When SrNb2O6 (strontium metaniobate) [No. 193] is calculated with r2SCAN meta-GGA, the density is 4.71 g/cm³. Experimentally, SrNb2O6 (monoclinic, P21/c) has a density of 5.11 g/cm³ (298 K).

When NbV2Rh3 [No. 123] is calculated with r2SCAN meta-GGA, the Nb-4d N(EF) per eV per Nb atom is 0.74, the V-3d N(EF) per eV per V atom is 1.07 and the Rh-4d N(EF) per eV per Rh atom is 0.34.

When KPdF5 [No. 15] is calculated with r2SCAN meta-GGA, the density of states effective mass for electrons is 5.6 m_0, the conduction band effective density of states Nc at 300 K is 3.3e+20 per cm³, the energy offset of the second conduction band from the first is 1.46 eV, the mh is 23 m_0, the DOS effective mass m*_DOS (holes) is 15 m_0 and the 300 K effective density of valence-band states NV is 1.5e+21 per cm³.

When MgNiPd2 [No. 123] is calculated with r2SCAN meta-GGA, the formation enthalpy is -0.35 eV atom⁻¹.